| crystal | system | method | remark | stretched O-H bond length in the TS geometry (bond breaking) [angstrom] | absolute value of the transition-state imaginary frequency, frozen slab [cm⁻¹] | transition-state net Bader charge of the adsorbate [e] | ZPE(TS) − ZPE(reactant state) [eV] |
|---|---|---|---|---|---|---|---|
| surface reaction Hacac(ads) → acac(ads) + H(ads) on Ir(100) | Hacac: acetylacetone (enol), acac: acetylacetonate | rev-vdW-DF2 | - | 1.33 | 1394 | -0.49 | -0.18 |
| H2O* → OH* + H* on Ru(0001) precovered with 11.8 F/nm² | 1.02 nm² surface supercell | rev-vdW-DF2 | the barrier may be too high, as the path starts above the reactants' lowest state | 1.41 | 1275 | -0.12 | -0.22 |
| the reaction OH* → H* + O* on Hf/N-terminated HfN(100) | - | rev-vdW-DF2 | the barrier may be too low, as DFT didn't follow the whole path | 1.50 | 286 | -0.71 | -0.05 |
| CH2OH(ads) → HCHO(ads) + H(ads) on Al-terminated NiAl(100) | - | rev-vdW-DF2 | - | 1.36 | 1339 | -1.55 | -0.19 |
| reaction OH* → H* + O* on Ni-terminated δ-Ni2Si(100) (axes b < a < c) precovered with 13.4 Si per nm² | 1.05 nm² surface supercell | rev-vdW-DF2 | the barrier may be too high, as the path starts above the reactants' lowest state | 1.24 | 1369 | -1.22 | -0.15 |